1. Al2 Lu1 O6 Y1 (P-3m1), -2.4% biaxial strain in the (0001) plane: PBEsol lowest Γ-point phonon frequency excluding acoustic modes (imaginary reported as negative) 93.75 cm⁻¹
2. trigonal Te (P3121), +1.5% biaxial strain in the (11-20) plane: LDA lowest Γ-point phonon frequency excluding acoustic modes (imaginary reported as negative) 76.09 cm⁻¹
3. Ga2 In3 P5 (R3m): SevenNet-0 (machine-learned potential) lowest Γ-point phonon frequency excluding acoustic modes (imaginary reported as negative) 40.80 cm⁻¹
4. C1 Ge7 (R3): LDA lowest Γ-point phonon frequency excluding acoustic modes (imaginary reported as negative) 84.54 cm⁻¹
5. As1 In2 P1 (P-4m2), -1.2% biaxial strain in the (001) plane: GFN1-xTB (tight binding) lowest Γ-point phonon frequency excluding acoustic modes (imaginary reported as negative) 29.71 cm⁻¹
6. In3GaSe4 (P3m1): PET-OMat-S+D3(BJ) (machine-learned potential) lowest Γ-point phonon frequency excluding acoustic modes (imaginary reported as negative) 19.21 cm⁻¹
7. TaPd3 (Pm-3m): rev-vdW-DF2 lowest Γ-point phonon frequency excluding acoustic modes (imaginary reported as negative) 105.6 cm⁻¹
8. WSe2 (tungsten diselenide), 2D form, +4% biaxial strain in its plane: PBE lowest Γ-point phonon frequency excluding acoustic modes (imaginary reported as negative) 162.4 cm⁻¹